Simulation summary

Compound & Space group & System & Theory & Remark & Result \\
\hline
Σ5 (001) twist grain boundary in fcc Cu & - & - & r2SCAN + Landauer transport & this method missed its lab check & specific resistance 0.158 fΩ m²; mean electron reflection probability 14.9 %; Landauer conductance per area 0.9424 ×10¹⁵ S/m² \\
Zn and Ti co-doped wurtzite GaN (16.7% and 16.7% of cation sites, respectively) & - & (0001) thin film under 0% biaxial strain, one quasirandom Ga32Zn8Ti8N48 supercell, monodomain state & PBEsol & not checked against measurements & elastic constant C11 298 GPa; elastic constant C12 132 GPa; elastic constant C13 110 GPa; elastic constant C33 304 GPa; elastic constant C44 74 GPa \\
gas-phase reaction SiH3(OPh) → SiH3 + OPh & - & - & PBE0-D3(BJ) & - & Si-O distance to the leaving ligand in the reactant 1.654 Å; total Wiberg-Mayer bond order to the leaving ligand 0.76; relaxed force constant of the bond that breaks 436 N/m; Bader charge on the leaving ligand in the reactant -0.83 e; electronic dissociation energy to unrelaxed fragments 410 kJ/mol \\
monoclinic HfO2 & P21/c & As on O's site, on the O site with 4 Hf neighbours at a mean 2.20 Å, net spin 1 μB at charge +4 and 0 μB at charge +3 & HISS & it has rearranged away from the named sites; one charge is never the lowest (negative U); an unsure charge correction; the host also self-traps holes; such values missed their lab check & emission width at 0 K (hole capture at charge +3) 0.49 eV \\